formula	symmetry	case	method	remark	result
Zn4TeSe3	R-3m	-	DFT-LDA	-	electron effective mass m* 0.18 m_e
UCu2Si2(1 0 0) surface	I4/mmm, No. 139	7.8 Å thick film	GGA-PBEsol	doubtful	magnetic moment per atom 0.51 Bohr magnetons per atom
BaCa3Pd	-	(10-10) film, about 14 Å thick (on the ordered crystal's own axes)	GGA-PBEsol	-	lattice parameter a 6.636 angstrom; lattice parameter b 8.121 angstrom; average nearest-neighbor distance 3.071 angstrom; thickness between the outermost atoms 12.07 angstrom
Mg2AuGaSe4	I-42m	(100) surface, 8.9 Å film	GGA-PBEsol	-	electron affinity (EA) 4.75 eV
CsCl-type TiRu	-	point defect Sn_Ti, substituted fraction x = 1/16	r2SCAN+rVV10	-	density of states within about 0.4 eV of the Fermi energy 0.215 states/eV per atom
CaCo2Si2N	I4/mmm, No. 139	-	GGA-PBEsol	-	bulk elastic modulus 156 GPa
Ta3WMo2	P4/mmm, No. 123	-	r2SCAN+rVV10	-	E_f -0.17 eV atom⁻¹
NbRuNiAl(1 1 0) surface	F-43m, No. 216	10.7 Å thick film	HISS	-	calculated band gap E_g 0.00 eV
VCr2(0 1 0) surface	Cmcm, No. 63	18.2 Å thick film	r²SCAN	-	γ_surf 3.25 J/m2
GdZnPO	R-3m	(11-20) surface, 7.8 Å film	GGA-PBEsol	-	largest local spin magnetic moment μ_spin 6.816 μ_B
TaIrSi	F-43m, No. 216	point defect Ge_Si, substituted fraction x = 1/16	r²SCAN	-	calculated largest gap near E_F 0.992 eV; calculated electronic gap between occupied and empty levels 0.992 eV
YGaSe2	R-3m, No. 166	-	HSE	-	atomic volume 26.6 Å3/atom
BeHg5Te6(0 1 0) surface	Cm, No. 8	6.7 Å thick film	SCAN+rVV10	doubtful: it includes the strain energy of another functional's geometry	γ_surf 0.23 J/m2
scandium orthotantalate	P2/m, No. 10	point defect Va_Sc^0, 24-atom cell, μ_i = μ_i(pure element)	r2SCAN+rVV10	-	defect formation enthalpy ΔH_f 14.47 eV
MnCo2Al(1 1 0) surface	Fm-3m, No. 225	9.9 Å thick film	HSE	-	magnetic moment per atom 1.53 Bohr magnetons per atom
Ge3Si	C2, No. 5	point defect Si_Ge^0 (site 5 of 5), 24-atom host supercell, Ge-rich regime	HSE	doubtful: it includes the strain energy of another functional's geometry	defect formation enthalpy ΔH_f -0.67 eV
Sr2CuO2ClI	I4mm	-	SevenNet-0 (machine-learned potential)	-	atomic volume 21.6 Å3/atom
Ca2AlGa3B4O14	R3, No. 146	-	BEEF-vdW	doubtful: it includes the strain energy of another functional's geometry	E_f -2.53 eV atom⁻¹
MoNi2Si3	R3m, No. 160	point defect W_Mo, substituted fraction x = 1/4	HSE	-	density of states within about 0.4 eV of the Fermi energy 0.279 states/eV per atom
Y2Rh3Si	P6_3/mmc, No. 194	point defect Va_Rh^0, 36-atom cell, μ_i = μ_i(pure element)	GGA-PBEsol	-	defect formation enthalpy ΔH_f 2.63 eV
TiV5(1 0 0) surface	Cmmm, No. 65	8.6 Å thick film	MEAM (force field)	-	γ_surf 2.19 J/m2
ScIn2S4	Imma, No. 74	point defect Sc_i^0, calculated in a cell of 28 atoms	r²SCAN	-	maximum host-atom displacement Δr_max 2.288 angstrom
CaOF	C2/m, No. 12	point defect N_O, dopant: N, 12.5%	r²SCAN	-	total spin moment per cell 1 μ_B; largest local spin magnetic moment μ_spin 0.393 μ_B
Rh8Pt3	C2/m	neutral Rh vacancy (site 1 of 4), 33-atom cell, Rh-rich	HSE	doubtful: it includes the strain energy of another functional's geometry	defect formation enthalpy ΔH_f 1.41 eV
Nb6Se3S	Amm2, No. 38	-	r2SCAN+D3(BJ)	-	E_f -0.77 eV atom⁻¹
BaPd2Ga	Pmmn, No. 59	point defect Ba_i^0, calculated in a cell of 32 atoms	HSE	-	density of states within about 0.4 eV of the Fermi energy 0.310 states/eV per atom
Ca3Ni2Sn4	C2/m	Sb substituting for Sn (9-fold site), 1 in 16	r²SCAN	-	lattice parameter a 11.18 angstrom; lattice parameter b 4.581 angstrom; c lattice constant 8.668 angstrom; ⟨d_NN⟩ at the dopant site 2.536 angstrom; change in cell volume per atom -0.031 %
delafossite RhPdO2	-	point defect Rh_Pd^0, 28-atom cell, μ_i = μ_i(pure element)	r²SCAN	-	defect formation enthalpy ΔH_f 0.46 eV
Y2CuAl3(10-10) surface	P6_3/mmc, No. 194	14.3 Å thick film	r²SCAN	-	γ_surf 1.32 J/m2
Pt2Ge	P31m, No. 157	point defect Pb_Pt (11-fold site), substituted fraction x = 1/18	HSE	-	density of states within about 0.4 eV of the Fermi energy 0.166 states/eV per atom
Li2PdI6	P-31m, No. 162	2D form, thickness 1 layer	rev-vdW-DF2	-	E_f -0.88 eV atom⁻¹
BaSn2Ge2	I4/mmm, No. 139	point defect C_i^0, calculated in a cell of 25 atoms	HSE	doubtful	density of states within about 0.4 eV of the Fermi energy 0.319 states/eV per atom